| formula | system | theory | remark | E_B(Ir 4f7/2) (E_F = 0, calibrated to one experimental line) [eV] | Ir 4f7/2 binding energy shift relative to the substrate peak [eV] | initial-state component of the Ir 4f7/2 binding energy shift with respect to the substrate line [eV] | final-state contribution to the Ir 4f7/2 core-level shift relative to the substrate peak [eV] |
|---|---|---|---|---|---|---|---|
| adsorbate-free Ir (111) facet | surface Ir atom (bonded to 9 Ir, and to N of the adsorbate; 0.1 Å above the adsorbate-free surface's top heavy atom) beside reacted SiH2(NEt2)2 (split into C8H20N2Si (on Ir) and 2 × H (on Ir)), adsorbed at an areal density of 0.63/nm² | r2SCAN ΔSCF on r2SCAN+rVV10 geometries | its lab check passed, but had no case like this; other products may be lower | 60.65 | -0.16 | -0.25 | 0.09 |